DFT results

Formula & Symmetry & Case & Theory & Remark & Result \\
\hline
hexagonal lanthanum(III) oxide & P3̄m1 & substitutional Co impurity at the La site (CoLa), spin state with total moment 5 μB for defect charge +3 and 6 μB for defect charge +2 & DD-r2SCAN & the same atoms are lower as another defect; may be a broken-symmetry spin state; the spin is unsure; such values missed their lab check & PL FWHM (0 K, electron capture, initial charge +3) 0.46 eV \\
TaN(001)/amorphous Al₂O₃/TaN(001) with an excess of 4.8 O atoms nm⁻² & - & O atom (bonded to 3 Al at 1.75 to 1.84 Å; 2.8 Å from the defect's centre; 3.6 Å into the amorphous Al2O3 from the electrode's outer plane) at interstitial O (2.0 Å into the amorphous Al2O3 from the electrode's outer plane) in a stack & PBEsol ΔSCF on r2SCAN geometries & atoms' shifts narrowly missed their lab check; one small model of the interface; the stack has a lower, rebuilt form; includes a wider rearrangement of the stack; atoms move off their sites & defect-induced shift in the O 1s binding energy of the same atom 0.62 eV; initial-state component of the O 1s CLS vs. the same atom in the defect-free cell -0.87 eV; final-state relaxation contribution to the O 1s BE shift vs. the same atom with no defect 1.49 eV \\
SiOCN (amorphous, 11 at% H, model formula Si₄₀O₄₀N₁₈C₁₀H₁₄) & - & reaction Si-C + HCl → Si-Cl + H-C of one molecule with one Si-C bond, prior to cleavage of a single 1.98 Å Si–C bond chosen for a low-lying transition state, molecule next to it, target Si bearing 3 O and 1 C, departing C bearing 2 H and 2 Si at 101°, 102° and 140° to that bond & r2SCAN+rVV10 & the glass is a bond-switching model & distance between the attacked Si and the leaving C 1.95 Å; Si–Cl_mol distance at the attacked Si 5.24 Å; distance of the transferred hydrogen atom from the molecule's chlorine atom 1.30 Å; C(leaving)–H(transferred) distance 4.78 Å \\
wz-Zn₀.₆₇Mg₀.₃₃O with a cation-site Be concentration of 4.17% & - & σ = 0, Zn₃₀Mg₁₆Be₂O₄₈ SQS (one configuration), homogeneous P reversal, wurtzite → h-BN-like → inverted wurtzite & r2SCAN+rVV10 & - & transition-state cell volume normalized per cation site 22.05 Å^3; ratio of lattice constants c/a at the transition state 1.321; calculated bandgap energy (at the transition state) 2.14 eV \\
hydroxylated monoclinic ZrO₂(1̄11) surface with a bridging OH density of 4.5 nm⁻² & - & reaction O-Zr(C5H5)(NMe2)2* + OH → O-Zr(C5H5)(NMe2)(OH)* + NMe2 (ligand's substitution by a radical; following O-H* + ZrCp(NMe2)3 → O-Zr(C5H5)(NMe2)2* + HNMe2; the grafted Zr is bonded to two O of the surface), A = 1.33 nm² per surface cell & HSE06-D3(BJ)//r2SCAN+rVV10 & not checked against measurements & reaction energy with both reactants and products at infinite separation -2.07 eV \\
InGaZnO4 & P2/m & Hf on In's site next to interstitial F, with its cations ordered, on the In site with 6 O neighbours at a mean 2.19 Å, net spin 1 μB at charge +1 and 0 μB at charge 0, in a metastable form at charge 0 & HISS + one-dimensional multiphonon theory with HSE06 coupling & from an extrapolated curve; other routes probably dominate; such values missed their lab check badly, and real capture can be far faster & hole capture cross section by direct multiphonon emission at 300 K for the defect in charge state 0 2.3e-17 cm² \\
RhSi (rhodium monosilicide) & Pnma & substitutional Li impurity at the Rh site (LiRh) & PBEsol on r2SCAN geometries & not checked against measurements & solution energy of Li relative to bulk Li and bulk Rh 1.65 eV \\
(111) surface of cubic bixbyite Y₂O₃, initially clean, after substitution of 2 Br for each of 3.1 O atoms per nm² & - & reaction O(surface) + Br2(g) → 2 Br(surface) + 1/2 O2(g), surface area of 1.94 nm² per cell & r2SCAN+rVV10 & not checked against measurements; a rebuilt layer, which a real surface needn't reach & average reaction energy from zero to this coverage -1.82 eV \\
second transition state in the aqueous cleavage of the Si-H bond of SiH(OH)2-H by HF2⁻ & - & 3 further explicit waters, etchant at 1 mol/L, associative path; at this point: Si-H breaks and H transfer & ωB97M-V/SMD//B3LYP-D4 & - & Si-H Wiberg bond order (bond to the leaving group) 0.35; q_IAO(central Si) 1.59 e; IAO atomic charge on the departing H atom -0.31 e \\
gas-phase reaction Ru(C2H5)Cp(CO)2 + Si(OH)(NH2)3 → Ru(OSi(NH2)3)Cp(CO)2 + C2H6 & - & second reactant: a molecular model of a silanol on nitride; surface modeled: silicon nitride & ωB97M-V//ωB97X-D3(BJ) & not checked against measurements; another of the model's groups binds in the highest saddle, which may lie too low & enthalpy of the singlet transition state relative to the separated reactants at 298 K 153.3 kJ mol⁻¹ \\
reaction Al(CH3CH(CH2)CH3)(dmap)* → Al(CH3CH(CH2)CH3)* + dmap* on Al/Cu-terminated η2-CuAl(001) (axes b < c < a) & - & dmap: 1-dimethylamino-2-propoxide & RPBE//rev-vdW-DF2 & this method puts whole depositions too far uphill & energy of reaction with all species adsorbed separately 0.23 eV \\
monoclinic HfO2 & P21/c & Os on Hf's site, charge +1, spin 3/2, about C1 symmetry, nucleus: Os with 6 O at 1.89 to 2.05 Å, part of the defect and with the most spin & HSE06 & transition-metal guests' couplings missed their lab check; the orbital term is left out, and may be large; the isotropic part lacks core polarization; in a test radical the isotropic part was over 25% off the all-electron value & ¹⁸⁹Os anisotropic hyperfine parameter b (A∥ = a + 2b) 5.45 MHz \\
HfSiO4 & I41/amd & Y on Hf's site next to interstitial H, in its lowest form at each charge & HSEsol & not checked against measurements & relaxation volume in charge state 0 9.1 Å^3; strain derivative of the formation energy in charge state 0 under tensile biaxial strain in the (001) plane -189 meV/%; rate of change of the formation energy with uniaxial-stress tensile strain along [100], q = 0, lowest value over orientations -111 meV/%; rate of change of the formation energy with uniaxial-stress tensile strain along [100], q = 0, highest value over orientations -68 meV/% \\
aqueous-phase scission of the Si-C linkage by HF in the Si(OH)₃-CH₃ cluster representing a low-κ SiCOH dielectric & - & associative pathway, 2 additional explicit waters, etchant concentration 1 mol/L & LC-ωPBE-D3(BJ)/SMD//B3LYP-D4 & this method missed its lab check & Gibbs free energy of the reactant complex relative to the separated reactants at 25 °C 25.6 kJ mol⁻¹; Gibbs activation energy ΔG‡ of TS1 measured from the separate reactants (2 H transfers with formation of the Si-F bond, 25 °C) 79.6 kJ mol⁻¹; ΔG(INT) vs. separated reactants (adduct, 25 °C) 72.8 kJ mol⁻¹; Gibbs energy at 25 °C of the second transition state, where the Si–C bond is cleaved and hydrogen is transferred, referenced to infinitely separated reactants 173.7 kJ mol⁻¹; ΔGPC relative to isolated reactants (T = 25 °C) -84.6 kJ mol⁻¹ \\
amorphous In-Ga oxide (In:Ga = 1:1) & - & Ga atom (with a share of the trapped electrons; neighbours O at 1.89, 1.90 and 1.94 Å; nearest metal In at 2.66 Å; 1.97 Å from the defect) at an O vacancy holding one H (charge -1; as H on metal; the missing O was bonded to 1 In and 2 Ga; nearest metals Ga at 2.0 Å, Ga at 2.2 Å, In at 2.3 Å, In at 2.8 Å and In at 3.5 Å) & LAK on r2SCAN geometries & such values missed their lab check; a learned potential made the glass; metals trap two of the electrons, and in HSE06 such forms are almost never as stable as charge +1; includes a lasting rearrangement of the glass & C_Q (e²qQ/h) of ⁷¹Ga -26.0 MHz; asymmetry ηQ of the quadrupole coupling tensor 0.32 \\
SiHCl₃ adsorbed on the Si-terminated NbSi₂(101̄2) surface precovered with 13.7 Si atoms/nm² & - & in-plane cell area 1.53 nm² & rev-vdW-DF2 & this method missed its lab check on clean surfaces; the layer has a lower arrangement that the search missed & adsorption energy E_ads (negative = bound) -0.49 eV \\
amorphous InGaZnO_x (In/Ga/Zn molar ratio 4/1/1) & - & Zn atom (bonded to 3 O; to 4 O without the defect; 2.43 Å from the defect) at interstitial H (charge -1; as a hydroxyl; nearest metals Zn at 2.4 Å, In at 2.5 Å, Zn at 2.7 Å, In at 2.8 Å and In at 3.0 Å) & LAK on r2SCAN geometries & such values missed their lab check; a learned potential made the glass; it may ionize in a larger cell; metals trap two of the electrons, and in HSE06 such forms are almost never as stable as charge +1 & C_Q(⁶⁷Zn) 18.7 MHz \\
oxygen interstitial close to the amorphous HfO₂/amorphous Al₂O₃ interface & - & on the a-Al₂O₃ side, 5.1 Å from interface 2, bonds: 2 O at charge +2, 3 Al at charge -2 & HSE06 & one site in one model; includes a wider rearrangement of the stack; the defect moves or rebonds away from this site; not converged with the cell's size; this method missed its lab check & U_eff (q = -1) -1.57 eV \\
CoSi₂(111) (bare, Si-Co-Si termination) & - & O atom (bonded to Ru, and to Si of the surface; one of 4 alike) of intact adsorbed RuO4, at a coverage of 0.91/nm² & r2SCAN on r2SCAN+rVV10 geometries & partly dissociated, with a bond stretched by over 18%; may be in another magnetic state; at best metastable, as a reacted form is lower; a bond of the surface opens & Bader charge on O in the ground state -1.26 e; Bader charge on O in the core-hole state, including the charge of the hole -0.83 e; extra electrons in the adsorbate's Bader volumes with the core hole relative to the ground state (overestimate of charge transfer) 0.67; full span of initial-state O 1s XPS shifts within the set of like atoms (highest − lowest) 0.12 eV \\
SiHCl₃_ad on the NiSi(111) facet terminated by both Ni and Si in the presence of 7.8 preadsorbed nickel atoms per nm² & - & in-plane cell area 1.16 nm² & rev-vdW-DF2 & this method missed its lab check on clean surfaces; an adsorbed state may be short-lived; it may split as it lands & adsorption energy E_ads (negative = bound) -1.60 eV \\
Al(iPr-amd)Cl adsorbed on Al/Cu-terminated θ-CuAl2(101) & - & iPr-amd: N,N'-diisopropylacetamidinate & r2SCAN+rVV10//rev-vdW-DF2 & the same calculation in rev-vdW-DF2 missed its lab check & formation energy E_f with respect to solid aluminum and gaseous CH₄, NH₃, HCl and H₂ 3.73 eV \\
alpha-Al2O3 & R-3c & Ga on Al's site next to La on Al's site, in its lowest form at each charge & r²SCAN & not checked against measurements & minimum principal component of the elastic dipole tensor for q = 0 (positive = expansive) 22.1 eV; P2 (q = 0), elastic dipole tensor eigenvalue with P1 ≤ P2 ≤ P3 (positive for expansion) 39.9 eV; highest principal component of the elastic dipole tensor, P_max (charge state 0, positive for expansion of the host) 40.4 eV \\
reaction Ru(C2H5)Cp(CO)2* + O* → Ru(C2H5)(CO)2* + cyclo[CH(O)CHCHCHCH]* on Ru(0001) precovered with 5.0 O per nm² & - & in-plane cell area 1.59 nm² & optB88-vdW//rev-vdW-DF2 & the same calculation in rev-vdW-DF2 missed its lab check on clean surfaces' barriers; the barrier may be too high, as the path starts above the reactants' lowest state; only an estimate, as no saddle converged; the clean surface's cell may differ in width; the clean surface's value is doubtful & coverage-induced shift of the transition-state energy from its clean-surface value, both relative to the gas phase 1.24 eV \\
diamond (carbon) & - & Ga on a lattice site (GaC), charge +1, spin 1, about C3v symmetry, nucleus: C with 4 C at 1.53 to 1.54 Å, 3.73 Å from the atom with the most spin, mean of 6 alike & r2SCAN on HSE06 geometries & probably depends on the cell's size & spin density integrated over the atom's Voronoi cell 0.012 electrons \\
reaction 31/5 Ti5Si3(s) + Si3H8(g) → 27/5 Ti5Si4(s) + 4 TiH2(s) & - & - & rev-vdW-DF2 & not checked against measurements & electronic reaction energy ΔEr -7.47 eV; ΔrG at 200 °C, pi = 1 bar for every gas -5.71 eV; ΔrG at 300 °C, pi = 1 bar for every gas -5.37 eV; ΔrG at 400 °C, pi = 1 bar for every gas -5.02 eV \\
Si2N2O & Cmc21 & C on N's site next to N on O's site, in its lowest form at each charge & r²SCAN & not checked against measurements & (0/+) CTL above the VBM 0.24 eV; d(ET − EV)/dp, +1/0 level 26 meV/GPa; pressure coefficient of the energy separation from the (+1/0) level up to the CBM 41 meV/GPa \\
rutile SnO₂(110), initially bare, after 14.0 H per nm² were adsorbed & - & reaction 1/2 H2(g) → H(surface), surface area of 1.29 nm² per cell & RPBE//r2SCAN+rVV10 & not checked against measurements; a rebuilt layer, which a real surface needn't reach; electrons probably enter the slab's conduction band, so it's sensitive to the cell and method; sensitive to the slab's thickness & average reaction energy from zero to this coverage -0.50 eV; average reaction energy from 9.3 per nm² to this coverage -0.30 eV \\
cleavage of Si₂H₆* to 2 SiH₃* on Si-terminated tetragonal MoSi₂(112) at 16.9 nm⁻² F precoverage & - & in-plane cell area 1.24 nm² & harmonic transition-state theory on r2SCAN+rVV10//rev-vdW-DF2 & the same calculation in rev-vdW-DF2 missed its lab check on clean surfaces' barriers; the surface itself rearranges; the layer has a lower arrangement that the search missed; the layer rearranges into a higher form than its reference, and a lower one may exist; may include a further rebuilding of the surface; only an estimate, as no saddle converged & log10(kf/s⁻¹) at 200 °C -32.5; log10(kf/s⁻¹) at 300 °C -24.6; log10(kf/s⁻¹) at 400 °C -19.1 \\
HfB2 & P6/mmm & Co on Hf's site, rich limits set by the pure elements or spontaneous vacancies, ignoring other compounds & r²SCAN & not checked against measurements; may not be converged with the cell's size & solution energy of Co under Hf-rich conditions, relative to bulk Co 4.46 eV; solution energy of Co under B-rich conditions, relative to bulk Co 1.25 eV \\
bare Cu(111) surface & - & reaction H2O → OH* + H* (dissociative adsorption), A = 0.88 nm² per surface cell & RPBE//r2SCAN+rVV10 & not checked against measurements & adsorption energy of the reactant before it reacts (negative values mean binding) 0.07 eV; reaction energy ΔE, separated reactants → product 0.52 eV; E(product, best site found) − E(separated reactants) 0.43 eV \\
inverse spinel dizinc stannate & P4₁22 & As at an interstitial site (Asᵢ), at the chemical-potential limit giving the lowest formation energy, Δμ(As) = 0 eV (elemental reference) & r2SCAN with HSE06 band edges & a lower state may be missing; the guest may have taken a host atom's site; an unsure finite-size correction; not checked against measurements & ΔEf(q = +5) with the Fermi energy at the VBM -6.62 eV \\
amorphous In-Zn-O with In:Zn = 1:2 & - & H atom (neighbours In at 1.80 Å (which has 4 O); nearest O at 2.71 and 2.73 Å) at an O vacancy holding two H (charge 0; as two H on metals; the missing O was bonded to 1 In and 3 Zn; nearest metals Zn at 1.9 Å, Zn at 2.0 Å, In at 2.1 Å, Zn at 2.7 Å and Zn at 2.9 Å) & r²SCAN & such values missed their lab check, which had only other elements; a learned potential made the glass & electric quadrupole coupling constant C_Q of the ²H nucleus 0.051 MHz; asymmetry ηQ of the quadrupole coupling tensor 0.04 \\